crystal; symmetry; method; result
TaCrScO7; P1; r2SCAN+rVV10; "density 5.08 g/cm³; energy above competing phases 24 meV/atom; cohesive energy 6.40 eV/atom"
CoCuBa2N2; P2/c; DFT (r2SCAN); volume 21 Å³/atom
ScIn2N3; P3m1; DFT (r2SCAN); formation energy -0.7 eV/atom
Y3Tl5S12; C2; hybrid DFT (HSE06); calculated band gap 0.9 eV